| compound | theory | relative energy (starting structure = 0) [eV] |
|---|---|---|
| configuration 397456 of the +2 charge state of the defect formed in silicon by removing 2 host atom(s) and introducing 3 arsenic atom(s) | PBEsol | -0.75 |